{"formula": "NH3/monoclinic HfO2(-111) adsorption system, bare surface", "case": "coverage 0.76 per nm², intact", "xc": "r2SCAN+rVV10", "shortest bond from adsorbate N to surface Hf [angstrom]": 2.35, "N-H(ads)···O hydrogen bond length (shortest, H···O) [angstrom]": 2.21, "largest change in N-H bond length on adsorption [angstrom]": 0.012}
{"formula": "CH3NH2 adsorbed on Hf/N-terminated HfN(100)", "xc": "rev-vdW-DF2", "remark": "the program warned about an electronic state", "shortest N–Hf bond length between adsorbate and surface [angstrom]": 2.38, "internal C-H bond length of the adsorbate [angstrom]": 1.10, "internal C-N bond length of the adsorbate [angstrom]": 1.48, "internal N-H bond length of the adsorbate [angstrom]": 1.03}